ωB97X-D3(BJ) run on gaseous HfH(NMe2)3⁻, doublet, anion of: tris(dimethylamido)hydridohafnium (remark: more diffuse functions might bind the anion more; the ion is at best metastable) finished: zero-point energy = 6.742 eV
ωB97X-D3(BJ) run on gaseous ScH(vinyl)2, name: hydridodivinylscandium finished: zero-point energy = 2.366 eV
ωB97X-D3(BJ) run on gaseous BaF⁻, singlet, anion of: barium monofluoride finished: zero-point energy = 0.025 eV, harmonic wavenumber = 407 cm-1
ωB97X-D3(BJ) run on gaseous MnS⁻, septet, anion of: manganese monosulfide (remark: a ground state's spin is unsure) finished: zero-point energy = 0.028 eV, harmonic wavenumber = 456 cm-1
ωB97X-D3(BJ) run on gaseous MoO2Cl2(NMe3)⁻, doublet, anion of: dichlorodioxo(trimethylamine)molybdenum finished: zero-point energy = 3.619 eV
ωB97X-D3(BJ) run on gaseous MoO(OMe)2, name: dimethoxooxomolybdenum (remark: a ground state's spin is unsure) finished: zero-point energy = 2.356 eV
ωB97X-D3(BJ) run on gaseous POI2⁻, singlet, anion of: diiodooxophosphorus finished: zero-point energy = 0.144 eV
ωB97X-D3(BJ) run on gaseous WHCl3⁻, quartet, anion of: trichlorohydridotungsten finished: zero-point energy = 0.243 eV, lowest harmonic wavenumber = 36 cm-1, highest harmonic wavenumber = 1966 cm-1
ωB97X-D3(BJ) run on gaseous Ni(C2H4)(CO)3, name: tricarbonyl(ethylene)nickel finished: zero-point energy = 2.123 eV
ωB97X-D3(BJ) run on gaseous In(OiPr)2, name: diisopropoxoindium finished: zero-point energy = 5.326 eV
ωB97X-D3(BJ) run on gaseous TiCl3(OCH2CF3)⁺, doublet, rearranged, cation of: trichloro(2,2,2-trifluoroethoxo)titanium finished: zero-point energy = 1.428 eV
ωB97X-D3(BJ) run on gaseous ZrF4(OMe2)⁻, doublet, anion of: (dimethyl ether)tetrafluorozirconium (remark: the ion is at best metastable) finished: zero-point energy = 2.414 eV
ωB97X-D3(BJ) run on gaseous WO2F, name: fluorodioxotungsten finished: zero-point energy = 0.214 eV
ωB97X-D3(BJ) run on gaseous SnHMe2⁺, singlet, cation of: hydridodimethyltin finished: zero-point energy = 2.150 eV
ωB97X-D3(BJ) run on gaseous Si(OH), name: hydroxosilicon finished: zero-point energy = 0.342 eV
ωB97X-D3(BJ) run on gaseous AsHMe2, name: dimethylarsine finished: zero-point energy = 2.251 eV
ωB97X-D3(BJ) run on gaseous MoO, name: molybdenum monoxide finished: zero-point energy = 0.063 eV, harmonic wavenumber = 1014 cm-1
ωB97X-D3(BJ) run on gaseous Ti(NMe2)(OH)3⁻, doublet, anion of: (dimethylamido)trihydroxotitanium finished: zero-point energy = 3.219 eV
ωB97X-D3(BJ) run on gaseous Si(NEt2)⁻, triplet, anion of: (diethylamido)silicon (remark: a ground state's spin is unsure; more diffuse functions might bind the anion more) finished: zero-point energy = 3.759 eV
ωB97X-D3(BJ) run on gaseous PF5⁻, doublet, anion of: phosphorus pentafluoride finished: zero-point energy = 0.374 eV, lowest harmonic wavenumber = 218 cm-1, highest harmonic wavenumber = 815 cm-1
ωB97X-D3(BJ) run on gaseous P(vinyl)⁻, doublet, rearranged, anion of: vinylphosphorus finished: zero-point energy = 1.104 eV, lowest harmonic wavenumber = 334 cm-1, highest harmonic wavenumber = 3192 cm-1
ωB97X-D3(BJ) run on gaseous Te(OMe)2⁻, doublet, anion of: dimethoxotellurium finished: zero-point energy = 2.187 eV
ωB97X-D3(BJ) run on gaseous MoMe3⁻, quintet, anion of: trimethylmolybdenum (remark: a ground state's spin is unsure) finished: zero-point energy = 2.736 eV
ωB97X-D3(BJ) run on gaseous MoCp(allyl)⁻, doublet, anion of: (allyl)(cyclopentadienyl)molybdenum (remark: a ground state's spin is unsure) finished: zero-point energy = 4.115 eV
ωB97X-D3(BJ) run on gaseous PH2Ph, name: phenylphosphine finished: zero-point energy = 2.983 eV
ωB97X-D3(BJ) run on gaseous PdBr2⁺, doublet, rearranged, cation of: palladium dibromide finished: zero-point energy = 0.035 eV
ωB97X-D3(BJ) run on gaseous PF4⁻, singlet, anion of: phosphorus tetrafluoride finished: zero-point energy = 0.269 eV, lowest harmonic wavenumber = 205 cm-1, highest harmonic wavenumber = 805 cm-1
ωB97X-D3(BJ) run on gaseous CoCl2(OH2), name: aquadichlorocobalt finished: zero-point energy = 0.738 eV, lowest harmonic wavenumber = 67 cm-1, highest harmonic wavenumber = 3916 cm-1
ωB97X-D3(BJ) run on gaseous BiBr3, name: bismuth tribromide finished: zero-point energy = 0.059 eV
ωB97X-D3(BJ) run on gaseous POF⁻, doublet, anion of: fluorooxophosphorus finished: zero-point energy = 0.132 eV
ωB97X-D3(BJ) run on gaseous Si(NMe2)2, name: bis(dimethylamido)silicon finished: zero-point energy = 4.550 eV
ωB97X-D3(BJ) run on gaseous RuMeCl2⁻, triplet, anion of: dichloro(methyl)ruthenium finished: zero-point energy = 1.010 eV, lowest harmonic wavenumber = 81 cm-1, highest harmonic wavenumber = 3113 cm-1